Simulation summary

crystal; space group; theory; calculated bandgap energy [eV]
NaLiBa2Bi2; P-6m2; r2SCAN+rVV10; 0.63
tetragonal K₂CaSiTe₄; I4̄2m; DD-r2SCANH with spin-orbit coupling; 2.39
RbLi2Au3Bi2; R-3m; r2SCAN; 0.00
La3Ac3B2N7; Cm; r2SCAN+rVV10; 0.00